{"compound": "ordered Ge0.75Si0.25", "space_group": "Pmc21, No. 26", "system": "arsenic replacing germanium (site 3 of 3), 1 of 24 replaced", "method": "optB88-vdW", "remark": "doubtful: it includes the strain energy of another functional's geometry", "substitution energy [eV]": 0.44}
{"compound": "MoIr2Rh", "space_group": "Cmcm, No. 63", "system": "nickel replacing rhodium, 1 of 8 replaced", "method": "vdW-DF-cx", "D(E) averaged from about 0.4 eV below to about 0.4 eV above EF [states/eV per atom]": 0.742}
{"compound": "Zr2InN (11-20) surface", "space_group": "R-3m, No. 166", "system": "6.5-Å-thick slab", "method": "HSE12s", "work function φ [eV]": 3.18}
{"compound": "Y4Ag2InGa", "space_group": "R-3m, No. 166", "method": "PBEsol", "c33 [GPa]": 128.4, "c44 [GPa]": 27.58, "Poisson's ratio (Hill)": 0.318, "vL (polycrystal) [km/s]": 4.119, "transverse acoustic velocity vT in polycrystalline form [km/s]": 2.129, "Debye temperature from elastic constants [K]": 247.5}
{"compound": "BaSr2Pb2Nb4O15", "space_group": "P3m1, No. 156", "method": "HSE06", "E_f [eV per atom]": -2.71}
{"compound": "TiS2", "system": "2D slab", "method": "MS1", "electron affinity (EA) [eV]": 5.58}
{"compound": "Pb3CdS4 (100) surface", "space_group": "Imm2, No. 44", "system": "6.1-Å-thick slab", "method": "HSE12+SOC", "remark": "doubtful: it includes the strain energy of another functional's geometry", "surface formation energy [J m-2]": 0.50}
{"compound": "ZrPdSn (100) surface", "space_group": "Pnma, No. 62", "system": "13.0-Å-thick slab", "method": "HSE12s", "remark": "doubtful: it includes the strain energy of another functional's geometry", "surface formation energy [J m-2]": 1.63}
{"compound": "Sc4CuC2Sb", "space_group": "P-6m2, No. 187", "system": "arsenic replacing antimony, 1 of 4 replaced", "method": "PBEsol", "D(E) averaged from about 0.4 eV below to about 0.4 eV above EF [states/eV per atom]": 0.505}
{"compound": "Bi2STeI2", "space_group": "Pm, No. 6", "method": "rVV10", "electron band mass [m₀]": 0.23}
{"compound": "PtAu7", "space_group": "Fm-3m", "system": "neutral Au vacancy (next to 10 Au and 2 Pt), 32-atom cell, Au-rich", "method": "HSE06", "remark": "doubtful: it includes the strain energy of another functional's geometry", "formation enthalpy [eV]": 0.82}
{"compound": "ZnTe", "system": "rhenium replacing zinc, 1 of 16 replaced", "method": "PBEsol", "substitution energy [eV]": 4.69}